First-principles data

Q: What does harmonic transition-state theory on optB88-vdW//rev-vdW-DF2 give for dissociation of adsorbed CHC into adsorbed CH and adsorbed C on the Si-terminated (112) surface of tetragonal WSi$_{2}$ (remark: the same calculation in rev-vdW-DF2 missed its lab check on barriers; the surface itself rearranges; a much lower path may exist)?
A: The log10 of the backward rate constant in s⁻¹ (300 °C, per site at unit coverages) is -0.2.

Q: What does r2SCAN+rVV10 give for W(110), with half a layer of O in threefold hollows (2×1)?
A: The work function is 5.13 eV.

Q: What does r²SCAN give for S substituting for Si at the coincidence interface of Si-terminated NiSi2(111) with Ti-terminated TiN(111) (one impurity atom per 0.88 nm², near-coincidence match of 7:12 surface cells, in-plane rotation 10.9°, misfit accommodated by straining TiN -2.8% and -2.8%) (remark: this method missed its lab check; an idealized interface, with no sites tried inside the TiN; the conductor would break within itself first)?
A: The Rice-Wang change in the work of separation per solute atom (negative if embrittling) (solute on the TiN fracture surface) is -2.91 eV and the change in the work of separation per area (solute on the TiN fracture surface) is -0.53 J/m².

Q: What does HSE06 on r2SCAN geometries give for a Ga atom (bonded to 4 O; 3.93 Å from the defect) at an O vacancy (charge +2; the missing O was bonded to 3 In; nearest metals In at 2.3 Å, In at 2.5 Å, In at 2.7 Å, Ga at 3.3 Å and Ga at 3.9 Å) in amorphous InGaZnO_x (In/Ga/Zn molar ratio 1/2/1) (remark: such values missed their lab check; a learned potential made the glass; the sign means little, as η is near 1)?
A: The quadrupole coupling C_Q of ⁷¹Ga is 15.4 MHz.

Task: estimate the HSE result for an O vacancy near the interface of SiO$_{2}$ on the polar faces of GaN (a-SiO$_{2}$/GaN(000$\bar{1}$) N-face, interface 2, 2.7 Å into the a-SiO$_{2}$, site bonded to 2 Si) (remark: one site in one model; this method missed its lab check).
Answer: isotropic Si-29 hyperfine coupling of the atom with the most spin (charge state +1) -1180.6 MHz

Q: What does RPBE give for As substituting for Si at the coincidence interface of tetragonal MoSi2(110) with Si-terminated 3C-SiC(111) (one impurity atom per 0.71 nm², near-coincidence match of 4:9 surface cells, in-plane rotation 0.1°, misfit accommodated by straining SiC -2% and -2.3%) (remark: the same calculation in r2SCAN missed its lab check; an idealized interface, with no sites tried inside the SiC; includes a transfer of charge that parted faces wouldn't have)?
A: The Rice-Wang change in the work of separation per solute atom (negative if embrittling) (solute on the SiC fracture surface) is -1.72 eV.

Q: What does r2SCAN+rVV10 give for aminated monoclinic HfO2(001), with 3.8 bridging NH2 and 3.8 bridging OH per nm², after adsorbing 5.7 HCl per nm² (1.05 nm² cell) (remark: a rebuilt layer, which a real surface needn't reach; the starting surface has a lower form)?
A: The mean Bader charge before the modification (surface O bonded to 1 H of the added atoms) is -1.29 e, the mean Bader charge after the modification (surface O bonded to 1 H of the added atoms) is -1.31 e, the mean length of the intact back bonds to Hf before the modification (surface O bonded to 1 H of the added atoms) is 1.999 Å and the mean length of the intact back bonds to Hf after the modification (surface O bonded to 1 H of the added atoms) is 2.073 Å.

Q: What does r2SCAN-D4/SMD//B3LYP-D4 give for the aqueous reaction H2O2 + Ge(OH)3(SnH3) → H2O + Ge(OH)3(OSnH3) (undissociated molecules at 1 mol/L in pure water, no explicit solvent) (remark: checked against only a few measurements)?
A: The Gibbs energy of reaction at 25 °C is -350.5 kJ/mol.

Task: estimate the r²SCAN result for MoSi$_{2}$ (molybdenum silicide) in I4/mmm, no. 139 (C11b structure, uniaxial [001] tension superimposed on a constant hydrostatic tensile stress of 2 GPa, other stress components relaxed, stress and strain relative to the hydrostatic state) (remark: past the first instability in r2SCAN).
Answer: distance between the Mo-Si neighbours that the load stretches most (at 10% tensile strain) 2.933 Å, distance between the Mo-Si neighbours that the load stretches most (at 12.5% tensile strain) 3.018 Å, distance between the Mo-Si neighbours that the load stretches most (at 15% tensile strain) 3.106 Å, distance between the Mo-Si neighbours that the load stretches most (at 17.5% tensile strain) 3.197 Å, distance between the Mo-Si neighbours that the load stretches most (at 20% tensile strain) 3.292 Å and distance between the Mo-Si neighbours that the load stretches most (at 22.5% tensile strain) 3.394 Å

Q: What does GGA-PBEsol give for Mo self-diffusion along the Σ3 (112)[1-10] symmetric tilt grain boundary in bcc Mo (remark: the same calculation in r2SCAN missed its lab check)?
A: The formation energy of the Mo vacancy is 2.69 eV and the formation energy of the Mo self-interstitial is 5.25 eV.

Task: estimate the RPBE-D3//r2SCAN+rVV10 result for hexafluoroacetylacetone (enol) adsorbed on β-Si3N4(0001) with 6.0 NH2 and 6.0 NH per nm² (coverage 0.67 × 10¹⁴ cm⁻², molecular state) (remark: not checked against measurements; at best metastable, as a reacted form is lower in r2SCAN+rVV10).
Answer: adsorption energy (negative if bound) -0.29 eV

Task: estimate the HSE06 on r2SCAN geometries result for an In atom (bonded to 5 O; to 6 O without the defect; 3.43 Å from the defect) at an O vacancy holding two H (charge 0; as two H on metals; the missing O was bonded to 4 In; nearest metals In at 1.8 Å, In at 2.4 Å, In at 2.5 Å, In at 3.1 Å and In at 3.7 Å) in In$_{2}$O$_{3}$ in the amorphous state (remark: such values missed their lab check, which had only other elements; a learned potential made the glass).
Answer: quadrupole coupling C_Q of ¹¹⁵In 188 MHz

Q: What does r2SCAN-D4//ωB97X-D3(BJ) give for the gas-phase dissociative ionization e⁻ + SnCl3(OPh) → SnCl2(OPh)⁺ (rearranged) + Cl + 2 e⁻ (remark: not checked against measurements)?
A: The thermochemical threshold energy at 0 K is 10.93 eV.

Q: What does LAK ΔSCF on r2SCAN geometries give for a Ga atom (neighbours O at 1.80, 1.81, 1.83 and 1.93 Å; nearest metal Ga at 2.85 Å; 1.8 Å from the defect) at an O vacancy (charge +2; the missing O was bonded to 2 Ga and 1 Zn; nearest metals Ga at 1.8 Å, Zn at 2.0 Å, Ga at 2.1 Å, Ga at 3.3 Å and Ga at 3.7 Å) in underdense amorphous InGaZnO$_{4}$ of density 5.53 g/cm³ (remark: not checked against measurements; a learned potential made the glass; without the cell's charged background, about 0.2 eV higher per unit of positive charge)?
A: The core-level Ga 2p binding-energy shift (relative to its element's mean in the defect-free film) is 0.19 eV.

Task: estimate the r2SCAN ΔSCF result for an O atom (neighbours Ga at 1.84 Å (which has 4 O), Zn at 1.91 Å (4 O), In at 2.16 Å (5 O); 3.35 Å from the defect) at interstitial H (charge -1; as H on metal; nearest metals In at 1.8 Å, Zn at 2.3 Å, In at 2.8 Å, Zn at 3.0 Å and Zn at 3.1 Å) in amorphous InGaZnO_x (In/Ga/Zn molar ratio 4/2/3) (remark: not checked against measurements; a learned potential made the glass; usually not the lowest form at this charge; without the cell's charged background, about 0.2 eV higher per unit of positive charge).
Answer: core-level O 1s binding-energy shift (relative to its element's mean in the defect-free film) 0.58 eV

Task: estimate the ωB97X-D3(BJ) result for gaseous AlMe(acac)⁻ (triplet, anion of: (acetylacetonato)(methyl)aluminium) (remark: a ground state's spin is unsure).
Answer: zero-point energy 3.986 eV

Q: What does r2SCAN+rVV10 give for the reaction O-H* + SiH2Cl2 → O-SiH2Cl* + HCl (first ligand exchange) on Si(100)-(2×1), with one OH and one H on each dimer, and every OH on the same side of the row (1.18 nm² cell) (remark: its k-points omit Γ, so the gap may be too wide)?
A: The highest occupied level of the slab (before the step, relative to vacuum) is -4.94 eV, the lowest unoccupied level of the slab (before the step, relative to vacuum) is -3.39 eV and the highest occupied level of the slab (after the step, with any gaseous product gone, relative to vacuum) is -4.99 eV.

Q: What does PBEsol on HSE06 geometries give for an interstitial H atom next to an interstitial H atom in monoclinic ZrO$_{2}$ (charge -1, spin 1/2, about C1 symmetry, nucleus: Zr with 7 O at 2.05 to 2.28 Å, 5.72 Å from the atom with the most spin) (remark: hardly checked against measurements for such a metal; this charge is never the stable one; much of the isotropic part may be the PAW potential's error; the isotropic part is numerically unsure by about 3 MHz; the orbital term is left out, and may be large; the isotropic part lacks core polarization)?
A: The isotropic ⁹¹Zr hyperfine coupling a is -7.02 MHz.

Q: What does DFT-LDA give for layered hexagonal (held flat) GaN with Sc on 50% of the cation sites (stress-free, one quasi-random Ga24Sc24N48 cell)?
A: The lattice constant a is 3.491 Å and the lattice constant c is 4.442 Å.

Q: What does GGA-PBEsol give for wurtzite AlN doped with 16.7% La on the cation sites ((0001) epitaxial film, 0% biaxial strain, alloy modeled by one Al$_{40}$La$_{8}$N$_{48}$ SQS, polarization reversal of 48 formula units along the lowest path found without constraints) (remark: not checked against measurements)?
A: The switching barrier is 44.7 meV per formula unit.

Q: What does HSE06 (partly with r2SCAN force constants) + T-matrix and Boltzmann transport give for Na on Sn's site in rutile SnO2 in P42/mnm (charge -3, no free-carrier scattering, 1e20 defects/cm³) (remark: the same calculation in r2SCAN missed its lab check on dopants that give free carriers; the defect's scattering is probably a little low; the change in the bonds probably reaches beyond the atoms calculated)?
A: The mean phonon-defect scattering rate from the force-constant change alone (1.5 THz) is 1.4 ns⁻¹, the mean phonon-defect scattering rate from the force-constant change alone (2 THz) is 7.3 ns⁻¹, the mean phonon-defect scattering rate from the force-constant change alone (3 THz) is 83 ns⁻¹, the mean phonon-defect scattering rate from the force-constant change alone (4 THz) is 110 ns⁻¹, the mean phonon-defect scattering rate from the force-constant change alone (6 THz) is 180 ns⁻¹ and the mean phonon-defect scattering rate from the force-constant change alone (8 THz) is 120 ns⁻¹.

Q: What does CCSD(T)//PBE0-D3(BJ) give for the gas-phase reaction SiH3(NsBu2) + H2O → SiH2(NsBu2)(OH) + H2?
A: The reaction enthalpy at 298 K is -98.2 kJ/mol.

Q: What does r²SCAN give for an O atom (neighbours Ga at 1.78 Å (which has 4 O), Ga at 1.78 Å (4 O); 3.63 Å from the defect) at an O vacancy (charge 0; the missing O was bonded to 3 Ga; nearest metals Ga at 1.3 Å, Ga at 1.7 Å, Ga at 2.4 Å, Ga at 3.3 Å and Ga at 3.7 Å) in Ga$_{2}$O$_{3}$ in the amorphous state (remark: such values missed their lab check; a learned potential made the glass)?
A: The quadrupole coupling C_Q of ¹⁷O is -4.64 MHz and the field-gradient asymmetry η is 0.83.

Task: estimate the harmonic transition-state theory on RPBE//rev-vdW-DF2 result for the reaction SiCl2(CH3)2* → SiCl(CH3)2* + Cl* on Ni(111) (remark: further bonds break past the saddle; the reactant is unbound in this method, so this means little).
Answer: log10 of the forward rate constant in s⁻¹ (200 °C) 2.0, log10 of the forward rate constant in s⁻¹ (300 °C) 3.8 and log10 of the forward rate constant in s⁻¹ (400 °C) 5.0

Q: What does optB88-vdW//rev-vdW-DF2 give for the surface reaction Al(N(CH$_{3}$)$_{2}$)(ads) → Al(ads) + N(CH$_{3}$)$_{2}$(ads) on Al$_{3}$Ta(110) with Al termination (remark: the same calculation in rev-vdW-DF2 missed its lab check)?
A: The activation barrier from the adsorbed reactant is 0.35 eV.

Task: estimate the scalar-relativistic CCSD(T) result for an isolated pair of neutral K and Ba atoms (lowest electronic state found, head-on collision, by centre-of-mass energy) (remark: not checked against measurements).
Answer: distance of closest approach (at 1000 eV) 0.607 Å and distance of closest approach (at 3000 eV) 0.4162 Å

Task: estimate the ωB97M-V//ωB97X-D3(BJ) result for gaseous ReOBr⁻ (anion of: bromooxorhenium).
Answer: ground-state spin multiplicity 2

Task: estimate the GGA-PBEsol result for Mg hopping between interstitial positions in wurtzite AlN (path: the lowest for long-range travel within one plane, charge +2) (remark: a rival form or path lies close; not checked against measurements).
Answer: migration volume (positive if pressure raises the barrier) 1.3 Å³, slope of the migration barrier with tensile biaxial strain in the (001) plane -30 meV/%, slope of the migration barrier with tensile strain under uniaxial stress along [100] (minimum over orientations) -43 meV/% and slope of the migration barrier with tensile strain under uniaxial stress along [100] (maximum over orientations) 17 meV/%

Q: What does HSE06 (relaxed in HSE06) give for hydrogen interstitial (H_i) in amorphous Ga-Zn oxide with Ga:Zn = 1:2 (156-atom model no. 2) (remark: a learned potential made the glass; not checked against measurements; the RPA puts such levels lower in energy)?
A: The transition level below conduction band (+1/-1, between each charge's most stable site, counting only the hydride at -1) is -0.77 eV and the transition level below conduction band (+1/-1, between each charge's most stable site) is -0.62 eV.

Task: estimate the r2SCAN+rVV10 with PBEsol's Born charges and ε∞ result for rutile TiO2 ((101) film at +0.5% biaxial strain, space group P1, the ideal rutile cell's axes, single domain at 0 K and fixed strain) (remark: this method missed its lab check; its symmetry isn't settled; undoped rutile TiO2 comes out much too soft).
Answer: mean static permittivity 413, static permittivity normal to the film 428, static permittivity along a 328, static permittivity along b 341 and static permittivity along c 570

Task: estimate the PBE0-D3(BJ)//ωB97X-D3(BJ) result for O⁻ formation from gaseous Ti(O)H by electron-induced ion-pair dissociation, leaving TiH⁺ (remark: not checked against measurements).
Answer: thermochemical threshold energy at 0 K 12.08 eV

Q: What does HSE06 (partly with r2SCAN force constants) + T-matrix and Boltzmann transport give for Sb replacing Si in 4H-SiC (4H, hex. Si site, net charge +1, excl. free-carrier scattering, orientation avg.) (remark: the same calculation in r2SCAN missed its lab check on dopants that give free carriers; the defect's scattering is probably a little low; from a small supercell, whose images affect the defect strongly)?
A: The lattice thermal conductivity at 300 K (1e17 defects/cm³) is 466 W/(m K), the lattice thermal conductivity at 300 K (1e18 defects/cm³) is 433 W/(m K), the lattice thermal conductivity at 300 K (1e19 defects/cm³) is 329 W/(m K) and the lattice thermal conductivity at 300 K (1e20 defects/cm³) is 174 W/(m K).